- orthorhombic PbZn2SnSe4 in #47: revTPSS DOS within ~0.2 eV of EF 0.212 states/eV per atom
- cubic Sc3Tl in #221: DFT-PBEsol DOS within ~0.2 eV of EF 1.988 states/eV per atom, mean Fermi velocity ⟨vF⟩ 1.548 10⁵ m/s, Voigt–Reuss–Hill shear modulus 30.39 GPa, Hill-averaged Young's modulus 79.07 GPa, elastic stiffness constant C11 97.62 GPa, elastic stiffness constant C12 50.44 GPa
- tetragonal Co5CuAl4 in #123, P = 10 GPa: DFT-PBEsol DOS within ~0.2 eV of EF 0.657 states/eV per atom, degree of spin polarisation around EF -30.33 %, largest atomic spin magnetic moment 0.295 μ_B
- Ti2RhAl3 in Cmmm: DFT-PBEsol DOS within ~0.2 eV of EF 0.765 states/eV per atom
- rhombohedral CoSnH6 in #148: N12 DOS within ~0.2 eV of EF 0.142 states/eV per atom
- tetragonal Y2Ni4AlSi3 in #115, biaxial ε∥ = -0.8%, (001) plane: vdW-DF-C09 (remark: doubtful) DOS within ~0.2 eV of EF 0.550 states/eV per atom
- TaGe2 in I4/mmm: DFT-HSE06 DOS within ~0.2 eV of EF 0.223 states/eV per atom, mean Fermi velocity ⟨vF⟩ 9.738 10⁵ m/s, Voigt–Reuss–Hill shear modulus 140.6 GPa, Hill-averaged Young's modulus 329.3 GPa, ΔE relative to P6222 57.96 meV/atom, VRH Poisson's ratio 0.171
- monoclinic SnVS3Se in #6: BEEF-vdW DOS within ~0.2 eV of EF 0.518 states/eV per atom, degree of spin polarisation around EF 72.20 %, largest atomic spin magnetic moment 1.083 μ_B
- tetragonal Ti2MnFeIr2Al2 in #115, constrained to the Hf2MnFeIr2Al2 lattice: DFT-PBEsol DOS within ~0.2 eV of EF 0.595 states/eV per atom, degree of spin polarisation around EF -87.05 %, largest atomic spin magnetic moment 1.168 μ_B, spin-orbit-induced magnetic anisotropy energy (positive for an easy axis) -0.052 meV/atom, uniaxial magnetocrystalline anisotropy constant Ku (positive for easy axis) -0.582 MJ/m³, M_orb for the most magnetic atomic species 0.073 μ_B
- orthorhombic CoPtNiSi3 in #25, uniaxial strain ε = -2.4% along [100]: DFT-HSE06 DOS within ~0.2 eV of EF 0.361 states/eV per atom
- tetragonal MgPtGa in #107: WC DOS within ~0.2 eV of EF 0.279 states/eV per atom, mean Fermi velocity ⟨vF⟩ 8.397 10⁵ m/s
- monoclinic CoNi2Se4 in #12, biaxial ε∥ = +1%, (010) plane: DFT-r2SCAN DOS within ~0.2 eV of EF 0.581 states/eV per atom, strain energy per atom 1.329 meV/atom, average in-plane normal stress (+ tensile, − compressive) 1.409 GPa
- VCr5Sn2 in P-4m2, on the lattice of VMo5Sn2: DFT-PBEsol (remark: doubtful) DOS within ~0.2 eV of EF 1.099 states/eV per atom, degree of spin polarisation around EF 27.63 %, largest atomic spin magnetic moment 2.043 μ_B
- orthorhombic Ti3C2N in #71: OFR2 DOS within ~0.2 eV of EF 0.260 states/eV per atom
- tetragonal Mn8Ge in #139, biaxial ε∥ = -0.8%, (001) plane: MS-PBEl DOS within ~0.2 eV of EF 1.045 states/eV per atom
- Zn2Al in C2/c: DFT-r2SCAN DOS within ~0.2 eV of EF 0.280 states/eV per atom